DFT results

With DFT-PBEsol, we obtain for hexagonal close-packed Tc an electrical resistivity at 300 K of 13.7 micro-ohm cm. In the lab, it shows a resistivity of 22 μΩ cm (hexagonal, 300 K, electrical conductivity).

With DFT-r2SCAN, we obtain for WV2 (space group Fd-3m) an electrical resistivity at 300 K of 15.8 micro-ohm cm.